DFT results

Crystal, System, Functional, Remark, "Zr 3d core-level shift relative to the free ZrF4 molecule (solid BE from EF, molecular BE from E_vac) [eV]"
amorphous ZrO2 layer between (001)-oriented TiN electrodes with an additional 5.2 oxygen atoms per square nanometre, Zr atom (bonded to 5 O at 1.94 to 2.32 Å; 3.4 Å into the amorphous ZrO2 from the electrode's outer plane) in a stack, LAK ΔSCF on r²SCAN geometries, "atoms' shifts narrowly missed their lab check; one small model of the interface; a final state screened by an electron from the metal, up to 1 eV under the poorly screened one; the oxide's binding energies are probably too high", -9.08
amorphous ZrO2 between Pt(111) electrodes, Zr atom (bonded to 5 O at 2.04 to 2.15 Å and 2 Pt at 2.83 to 3.41 Å; 2.5 Å into the amorphous ZrO2 from the electrode's outer plane) in a stack, r²SCAN ΔSCF, atoms' shifts narrowly missed their lab check; one small model of the interface; the oxide's binding energies are probably too high, -10.23